Simulation summary

At the SevenNet-l3i5 (machine-learned potential) level, ZrNb2Mn [P4/mmm] (+4.5% uniaxial strain along [110]) shows a strain energy per atom of 7.924 meV atom⁻¹ and an applied uniaxial stress (σ > 0 for tension) of 3.201 GPa. At the MACE-MPA-0 (machine-learned potential) level, anatase TiO2 [I41/amd] (+3.38% shear strain between [001] and [100]) shows a strain energy per atom of 2.215 meV atom⁻¹ and a shearing stress of 1.768 GPa. According to DFT-PBEsol, CoNiSi<sub>4</sub> [Pmmn, no. 59] (+3% equibiaxial strain in (100)) (remark: doubtful) has a strain energy per atom of 20.90 meV atom⁻¹. According to DFT-PBEsol, Sr4NbSb3O14 [Cm] (+2% biaxial strain in the (001) plane, other dimensions held) has a strain energy per atom of 10.12 meV atom⁻¹ and a direction-averaged in-plane stress σ<sub>ip</sub> (positive for tension) of 5.883 GPa.